Simulation summary

amorphous Al29Pb25Te46 oxide by r2SCAN (remark: a learned potential made the glass) => dielectric constant κ (static) 15.5
glassy Al2O3–TiO2–La2O3 (54.6 mol% Al2O3, 31.9 mol% TiO2, 13.4 mol% La2O3) by r2SCAN (remark: a learned potential made the glass) => dielectric constant κ (static) 12.7